DFT results

H2* → 2 H* on CO-precovered Mo(110) (7.1 CO/nm²), in-plane cell area 1.12 nm² by harmonic transition-state theory on RPBE//rev-vdW-DF2 -> lg(k_fwd/s⁻¹) at 200 °C 12.6, lg(k_fwd/s⁻¹) at 300 °C 12.7, lg(k_fwd/s⁻¹) at 400 °C 12.7, common logarithm of the rate constant of the back reaction in s⁻¹ per site, at 300 °C and unit coverages 6.2, log10 of the reactive sticking coefficient at 300 °C, neglecting site blocking by the layer -1.8
the reaction Ru(acac)3* → Ru(acac)2* + acac* on Ru(0001) precovered with 7.5 H per nm², 1.59 nm² cell, acac: acetylacetonate by harmonic transition-state theory on rev-vdW-DF2 (remark: this method missed its lab check on clean surfaces' barriers; DFT didn't follow the whole path; may be too fast, as any rise to the separated fragments isn't counted) -> lg(k_fwd/s⁻¹) at 200 °C 9.7, lg(k_fwd/s⁻¹) at 300 °C 10.2, lg(k_fwd/s⁻¹) at 400 °C 10.6
dissociation of adsorbed CO into adsorbed C and O atoms on Rh(111) with 9.9 preadsorbed CO per nm², in-plane cell area 1.01 nm² by harmonic transition-state theory on optB88-vdW//rev-vdW-DF2 (remark: the same calculation in rev-vdW-DF2 missed its lab check on clean surfaces' barriers) -> lg(k_fwd/s⁻¹) at 200 °C -24.5, lg(k_fwd/s⁻¹) at 300 °C -18.0, lg(k_fwd/s⁻¹) at 400 °C -13.5, common logarithm of the rate constant of the back reaction in s⁻¹ per site, at 300 °C and unit coverages -2.6, log10 of the reactive sticking coefficient at 300 °C, neglecting site blocking by the layer -21.7